Calculated properties

- UAs2 (P4/nmm): DFT-PBEsol density of states within about 0.2 eV of the Fermi level 1.735 states/eV per atom, spin polarisation near the Fermi level 74.63 %, largest spin moment on one atom 1.217 μB [experimental value: ordered moment = 1.6 μB (tetragonal, for U, neutron diffraction)]
- NiSbTe (P213), (001) surface, 6.3 Å film: DFT-r2SCAN density of states within about 0.2 eV of the Fermi level 0.806 states/eV per atom
- LaAg3Zn2 (P63/mmc), (10-10) surface, 11.8 Å film: DFT-r2SCAN density of states within about 0.2 eV of the Fermi level 0.464 states/eV per atom
- MgY5Sc4 (P4/mmm), (110) surface, 4.9 Å film: HISS density of states within about 0.2 eV of the Fermi level 1.316 states/eV per atom
- Mg3Zn9Al2 (Immm), (010) surface, 9.5 Å film: DFT-PBEsol (remark: doubtful) density of states within about 0.2 eV of the Fermi level 0.333 states/eV per atom
- ScCu4P2 (11-20) surface (R-3m), 3.9-Å-thick slab: DFT-PBEsol density of states within about 0.2 eV of the Fermi level 0.477 states/eV per atom
- FePdNi3 (100) surface (P-1), 8.2-Å-thick slab: DFT-r2SCAN density of states within about 0.2 eV of the Fermi level 0.682 states/eV per atom, spin polarisation near the Fermi level -59.14 %, largest spin moment on one atom 3.319 μB
- Nb6VPt (100) surface (I4/mmm), 4.6-Å-thick slab: DFT-PBEsol (remark: doubtful) density of states within about 0.2 eV of the Fermi level 1.315 states/eV per atom
- TiTa2W2Mo4 (100) surface (C2/m), 6.4-Å-thick slab: DFT-HSE06 density of states within about 0.2 eV of the Fermi level 0.559 states/eV per atom
- La5PAs4 (100) surface (Immm), 6.5-Å-thick slab: DFT (LDA) density of states within about 0.2 eV of the Fermi level 0.521 states/eV per atom
- Co5Ni2, (001)-oriented film, roughly 11 Å in thickness, corresponding to a {210} face of the cubic parent: DFT-r2SCAN density of states within about 0.2 eV of the Fermi level 0.818 states/eV per atom, spin polarisation near the Fermi level -64.21 %, largest spin moment on one atom 2.169 μB
- MoAs (11-20) surface (P-6m2), 8.3-Å-thick slab: DFT-r2SCAN density of states within about 0.2 eV of the Fermi level 0.812 states/eV per atom
- CaRu2As2 (I4/mmm): DFT-PBEsol density of states within about 0.2 eV of the Fermi level 0.304 states/eV per atom
- PrCoGe (P4/nmm), (100) surface, 6.1 Å film: DFT-PBEsol density of states within about 0.2 eV of the Fermi level 2.795 states/eV per atom, largest spin moment on one atom 2.109 μB
- LaZrCu (100) surface (Cmcm), 10.1-Å-thick slab: vdW-DF density of states within about 0.2 eV of the Fermi level 1.108 states/eV per atom
- MoRuNi, (010)-oriented film, about 8 Å thick, orientation given in the ordered crystal's axes, with iridium in place of the outermost nickel: BEEF-vdW density of states within about 0.2 eV of the Fermi level 1.106 states/eV per atom
- RbMnVBr6 (P312): GAM density of states within about 0.2 eV of the Fermi level 0.807 states/eV per atom, spin polarisation near the Fermi level 100 %, largest spin moment on one atom 4.498 μB
- Hf5RuRh4 (110) surface (P4/mmm), 4.6-Å-thick slab: DFT-r2SCAN (remark: doubtful) density of states within about 0.2 eV of the Fermi level 0.599 states/eV per atom
- ScAl2 (10-10) surface (P63/mmc), 4.6-Å-thick slab: r2SCAN+rVV10 density of states within about 0.2 eV of the Fermi level 0.513 states/eV per atom
- VW2CN2 (P-6m2): v2-sregTM density of states within about 0.2 eV of the Fermi level 0.354 states/eV per atom
- Be2Hf (11-20) surface (P6/mmm), 7.5-Å-thick slab: DFT-r2SCAN density of states within about 0.2 eV of the Fermi level 0.899 states/eV per atom
- Bi5Se8 (F-43m), (001) surface, 17.9 Å film: HISS density of states within about 0.2 eV of the Fermi level 0.305 states/eV per atom
- L21 TaNi2Ga (110) surface, 8.4-Å-thick slab: r2SCAN+rVV10 density of states within about 0.2 eV of the Fermi level 0.673 states/eV per atom
- Y2PdGa (110) surface (Fm-3m), 5.0-Å-thick slab: DFT-HSE06 density of states within about 0.2 eV of the Fermi level 0.896 states/eV per atom
- WPt8 (I4/mmm), (001) surface, 3.9 Å film: DFT-PBEsol density of states within about 0.2 eV of the Fermi level 0.954 states/eV per atom
- La3AuGa3Ge2 (P-62m): HISS density of states within about 0.2 eV of the Fermi level 0.393 states/eV per atom
- CsCl-type USb (110) surface, 7.8-Å-thick slab: DFT-PBEsol density of states within about 0.2 eV of the Fermi level 2.958 states/eV per atom, spin polarisation near the Fermi level 85.55 %, largest spin moment on one atom 2.534 μB
- RuPdO4 (Cmmm): mBEEF density of states within about 0.2 eV of the Fermi level 0.599 states/eV per atom
- TaMoSi2C4 (11-20) surface (P3m1), 4.7-Å-thick slab: r2SCAN+SOC density of states within about 0.2 eV of the Fermi level 0.245 states/eV per atom
- CaSc4Pd5, (110)-oriented film, about 9 Å thick, orientation given in the ordered crystal's axes, with lanthanum in place of the outermost calcium: HSE12s density of states within about 0.2 eV of the Fermi level 0.518 states/eV per atom
- Zr4Sb2AsP (P-3m1), (11-20) surface, 3.8 Å film: DFT-r2SCAN density of states within about 0.2 eV of the Fermi level 0.512 states/eV per atom
- Zr6MoAg (100) surface (C2/m), 7.0-Å-thick slab: DFT (LDA) density of states within about 0.2 eV of the Fermi level 1.249 states/eV per atom